DFT results

GaSe-like AlSe monolayer supported on a polar α-In2Se3-like Ga2Se3 monolayer, 1×1 on 1×1 cells, the polar layer strained to fit, as the polar layer's dipole switches from away from GaSe-type AlSe to toward it; HSE06 on r2SCAN+rVV10 geometries (remark: not checked against measurements); change in the conduction band offset (GaSe-type AlSe's edge minus the polar layer's): -1.401 eV; change in the mean electrostatic potential at GaSe-type AlSe's atoms relative to the polar layer's: 1.309 V
SiO2 on the polar faces of GaN, Ga atom (bonded to 3 N at 1.98 to 2.02 Å; 3.0 Å from the defect's centre; 0.6 Å into the GaN from the interface at the Ga face (0001) of GaN) at an O vacancy with added F (charge 0; spin moment 1 μB; 1.0 Å into the amorphous SiO2 from the interface at the Ga face (0001) of GaN) in a stack; PBEsol ΔSCF on HSE06 geometries (remark: atoms' shifts narrowly missed their lab check; one small model of the interface; the mean of any spin-split line); ΔBE (Ga 2p, same atom, with defect minus without): -0.86 eV
amorphous In-Ga-O with In:Ga = 1:2, O atom (neighbours Ga at 1.86 Å (which has 5 O), In at 2.01 Å (5 O), In at 2.21 Å (5 O)), defect-free, quenched sample 2, 1 eV broadening, energy scale calibrated to ZnO's measured peak; r2SCAN with half a core hole (remark: such values missed their lab check; a learned potential made the glass); O K-edge XANES onset energy at σ = 0.25 Mb: 531.37 eV; centroid energy of the O K-edge absorption spectrum between 528 and 548 eV: 538.60 eV; photon energy of the 1st of 4 absorption maxima at the oxygen K edge: 532.4 eV; O K-edge photoabsorption peak location (no. 2 of 4): 535.2 eV; energy of the 3rd of 4 absorption maxima at the oxygen K edge: 538.0 eV; position of the 4th of 4 absorption peaks at the O K edge: 540.7 eV
O vacancy–H complex in the interface region of Al2O3 on the As-terminated (001) surface of In0.5Ga0.5As, 1.8 Å into the amorphous Al2O3 from interface 1, the upper As-terminated (001) face of In0.5Ga0.5As against Al2O3; DFT-HSE06 (remark: one site in one model; shallow levels aren't counted); thermodynamically stable charge state for all Fermi levels in the In0.5Ga0.5As gap: 1 e
O_i near the Al2SiO5/GaN(0001) interface, 4.6 Å into the amorphous Al2SiO5 from interface 2, the N face, (000-1), of GaN against Al2SiO5, bonded to 2 Al + 1 O at charge 0, bonded to 2 Al at charge -2; HISS (remark: one site in one model; includes a wider rearrangement of the stack; the defect moves or rebonds away from this site; its depth differs with its charge; the same calculation in HSE06 missed its lab check); (0/-2) charge transition level above the VBM of GaN: 1.63 eV
(EtCp)Rh(CO)2 + CH3OH gas-phase protolysis to Rh(CH3O)(CO)2 + EtCpH, EtCpH: 1-ethylcyclopentadiene; ωB97X-D3(BJ); reacting Rh-C bond length in reactant 1: 2.22 angstrom; Mayer bond order (MBO) of the reactive Rh–C bond in the first reactant: 1.67; Rh partial charge in the first reactant (Hirshfeld scheme): 0.21 e; second reactant's reacting H–O bond length: 0.96 angstrom; second-reactant Mayer bond order for the H–O bond that undergoes reaction: 0.98
InGaZnO4 (space group P2/m), Rh on Ga's site, Ga and Zn ordered in rows, charge -1, spin 1/2, about Cs symmetry, nucleus: Zn with 4 O at 1.95 to 1.99 Å, 3.14 Å from the atom with the most spin, mean of 2 alike; DFT-HSE06 (remark: the sign means little, as η is near 1); quadrupole coupling constant of ⁶⁷Zn: 7.55 MHz; asymmetry parameter η: 0.93
bare (0001)-oriented cobalt surface, ordered monolayer of the phosphonic acid C12H24F3O3P (R-PO(OH)2 → RPO3H* + ½ H2, R = 12,12,12-trifluorododecyl), 3.17 molecules per nm², 1 per cell; BEEF-vdW on rev-vdW-DF2 geometries (remark: not checked against measurements; uncertain by about 0.2 μB); m_spin(coated FM slab) − m_spin(uncoated FM slab): 0.2 μB per molecule
InSb (F-43m) with Zn replacing 6.25% of the In atoms (9.0×10²⁰ cm⁻³), periodic array of neutral dopants, at the undoped r2SCAN+rVV10 lattice, no spin-orbit coupling; TASK on r2SCAN geometries (remark: not checked against measurements); energy shift of the top of the valence band on doping, with the cores of the host atoms lined up: 0.086 eV; retained spectral weight at the valence band maximum (VBM): 99 %; Zn contribution to the valence band maximum: 1.6 %; doping-induced conduction band edge shift (aligned at the host cores): 0.096 eV; spectral weight retained by the conduction band edge: 99 %; CBM weight on Zn: 2.7 %
amorphous phase of In-Ga-Zn-O with 3:2:1 cation stoichiometry, O atom (bonded to 1 In, 1 Ga and 1 Zn; 2.57 Å from the defect) at an O vacancy holding one H (charge -1; as H on metal; the missing O was bonded to 1 In and 2 Ga; nearest metals Ga at 1.8 Å, In at 2.4 Å, Ga at 2.8 Å, In at 3.4 Å and Ga at 3.5 Å); HSE06 on r2SCAN geometries (remark: such values missed their lab check; a learned potential made the glass; it may ionize in a larger cell; metals trap two of the electrons, and in HSE06 such forms are almost never as stable as charge +1); ¹⁷O quadrupole coupling constant (C_Q): 6.61 MHz
Si(111) with one Si-H bond per outermost atom, of which 5.2 per nm² are converted to Si-I, recoil ejection of I from the surface, kick along the outward normal to the I atom, which has 1 I-Si bond to the surface and is outermost, 1.15 nm² cell at 0 K, one trajectory after a recoil of 3.7 eV; r2SCAN molecular dynamics; backward pull on the I atom 22.79 fs into the trajectory: 1.86 eV/Å; backward pull on the I atom 49.19 fs into the trajectory: 1.88 eV/Å; backward pull on the I atom 79.99 fs into the trajectory: 1.65 eV/Å; backward pull on the I atom 123.99 fs into the trajectory: 0.68 eV/Å; backward pull on the I atom 183.39 fs into the trajectory: 0.16 eV/Å
β-Si3N4 (space group P63/m), Ir_i defect, charge 0, spin 1/2, about C1 symmetry, nucleus: Ir with 3 N at 2.23 to 2.43 Å and 1 Si at 2.34 Å, part of the defect and with the most spin; r2SCAN on HSE06 geometries (remark: transition-metal guests' couplings missed their lab check; the orbital term is left out, and may be large; the isotropic part lacks core polarization; in a test radical the isotropic part was over 25% off the all-electron value); anisotropic ¹⁹³Ir hyperfine constant b (A∥ = a + 2b): -11.8 MHz